Simulation summary

ordered MgTe₀.₂₅Se₀.₂₅S₂.₅ (#2) was studied in GGA-PBEsol, where its density of electronic states g(E) within roughly 0.4 eV on either side of the Fermi level equals 0.241 states/eV per atom.
Ga₂SiTe (#122) was studied in r²SCAN, where its bulk elastic modulus equals 57 GPa.
Within SCAN, a neutral vanadium antisite on the gold site in Ag₂AuS₄V (#121) (supercell of 32 atoms) is found to have a density of electronic states g(E) within roughly 0.4 eV on either side of the Fermi level of 0.247 states/eV per atom, a spin polarization P close to the Fermi level of 57.85 %, a total spin magnetic moment of the cell of 4.005 μB and a maximum atom-resolved spin moment of 1.965 μB.
A neutral gallium-site vacancy (VGa) (site 6 of 7) in As₃Ga₇P₄ (#8) (supercell of 42 atoms) was studied in MVS (remark: doubtful: the moment doesn't fit the electron count, so bands are partly filled on this k-mesh), where its total spin magnetic moment of the cell equals 1.661 μB and its maximum atom-resolved spin moment equals 0.234 μB.
The (110) face of MgScY₂ (#99) (7.4 Å thick) was studied in HISS, where its vacuum work function equals 2.97 eV.
Titanium-site tungsten (WTi) in ilmenite NiO₃Ti (substitution level 1/8) was studied in AM05 (remark: not the ground state), where its total spin magnetic moment of the cell equals 14 μB and its maximum atom-resolved spin moment equals 1.467 μB.
La₂Sr (#164) was studied in SevenNet-0 (machine-learned potential) (remark: without LO-TO splitting), where its highest Γ-point phonon frequency equals 78 1/cm.
A neutral tantalum-site vacancy (VTa) in C₂MoTa (#164) (supercell of 36 atoms) was studied in r²SCAN, where its average outward displacement of the defect's nearest neighbors equals 0.124 angstrom and its maximum host-atom displacement Δr_max equals 0.136 angstrom.
Within TM, CoSe₂ (#164) is found to have a density of electronic states g(E) within roughly 0.2 eV on either side of the Fermi level of 0.589 states/eV per atom and a Fermi velocity averaged over the Fermi surface of 4.344 10⁵ m/s.
In3Al2P5 (I-4m2) was studied in GGA-PBEsol (remark: doubtful: it relaxed to a cell whose proportions differ from the given one's by over 8%), where its cell volume per atom equals 23.3 Å³/atom.
Within SG4, the (100) face of AsLaRu₂Si (#107) (8.4 Å thick) is found to have a density of electronic states g(E) within roughly 0.2 eV on either side of the Fermi level of 0.526 states/eV per atom.
Carbon-site nitrogen (NC) (next to 1 C) in C₂Y (#12) (substitution level 1/16) was studied in r²SCAN, where its cell parameter a equals 5.115 angstrom, its length of lattice vector b equals 5.077 angstrom, its c-axis lattice parameter equals 6.115 angstrom, its mean shortest interatomic distance from the doping site equals 1.369 angstrom and its ΔV_atom/V_atom equals -1.549 %.
AlOSr₃ (#221) was studied in vdW-DF3-opt2, where its density of electronic states g(E) within roughly 0.4 eV on either side of the Fermi level equals 0.708 states/eV per atom.
The (110) face of Co₂FePt (#99) (3.7 Å thick) was studied in PBEsol+SOC, where its density of electronic states g(E) within roughly 0.2 eV on either side of the Fermi level equals 1.162 states/eV per atom, its maximum atom-resolved spin moment equals 2.913 μB and its max. abs. orbital moment on a single atom equals 0.101 μB.
Within GGA-PBEsol, GaHf₂N (#160) is found to have a Debye temperature from elastic wave velocities of 402.4 K.
Arsenic-site selenium (SeAs) (next to 1 Al and 3 In) in ordered In₀.₄Al₀.₆As₀.₄Sb₀.₆ (#8) (substitution level 1/6) was studied in GGA-PBEsol, where its substitutional energy equals 0.06 eV.